Simulation summary

We ran PBEsol on HSE06 geometries on a complex of the N interstitial and the O interstitial (N<sub>i</sub>–O<sub>i</sub>) in silicon (Si) (charge 0, spin 1/2, about Cs symmetry, nucleus: Si with 4 Si at 2.34 to 2.36 Å, 3.78 Å from the atom with the most spin, mean of 2 alike) (remark: this charge is never the stable one; the isotropic part lacks core polarization) and found that its isotropic hyperfine interaction with the ²⁹Si nucleus is -19.1 MHz and its anisotropic ²⁹Si hyperfine constant b (A∥ = a + 2b) is -3.37 MHz.
We ran HSE06 hybrid DFT on Ti on Si's site in β-Si3N4 [P63/m] (charge -1, spin 1/2, about Cs symmetry, nucleus: Si with 4 N at 1.73 to 1.74 Å, 4.58 Å from the atom with the most spin) (remark: the isotropic part lacks core polarization) and found that its isotropic hyperfine interaction with the ²⁹Si nucleus is -6.39 MHz and its anisotropic ²⁹Si hyperfine constant b (A∥ = a + 2b) is -0.49 MHz.